DFT results

We ran r2SCAN on cadmium carbodiimide (CdCN2) in R-3m, No. 166 and found that its G-modulus is 24 GPa and its E-modulus is 65 GPa.
When a substitutional copper impurity at the silicon site in barium metasilicate (BaSiO3) in P2_12_12_1, No. 19 is calculated with the study of a defect (r²SCAN, against HSE06's band edges), the defect formation enthalpy at mid-gap EF under the growth conditions most favourable to the defect is 1.85 eV.